Computed values

PBE+D3 predicts that Li$_4$AsH in I4$_1$/a has a θ$_D$ from the mean sound velocity of 349.6 K.

PBEsol gives PbS in P6$_3$/mmc a θ$_D$ from the mean sound velocity of 210.1 K. In the lab, PbS (Fm-3m) shows a Debye temperature of 227 K (200 K, calorimetric).

PBE gives Mg$_4$PBr$_5$ in P$\bar{6}$2m a θ$_D$ from the mean sound velocity of 200.5 K.

PBE gives marcasite-type RuAs$_2$ in Pnnm a θ$_D$ from the mean sound velocity of 460.6 K.